First-principles data

Formula & Symmetry & Theory & Magnetization M [μ_B/atom] \\
\hline
Fe5Si3C & #193 & PBEsol & 0.62 \\
ordered Na1.5Li0.5WO4 & #166 & HSE06 & 0.00 \\
PtMg3O5 & #12 & r2SCAN & 0.00 \\
Rb2Ca9Se9 & I4/mmm & r2SCAN & 0.00 \\
Ti5Ga & P-6m2 & PBE & 0.00 \\
V2NbO6 & #31 & PBE+U & 0.33 \\
Ac4BiO4Br & C2/m & r²SCANh & 0.00 \\
La2LuAlO6 & R-3 & HSE06 & 0.00 \\